## Zr5FeRu4 [P4/mmm, #123]
r²SCAN results
mean Bader basin volume (Zr): 13.3 Å³
mean Bader basin volume (Fe): 18.1 Å³
mean Bader basin volume (Ru): 21.6 Å³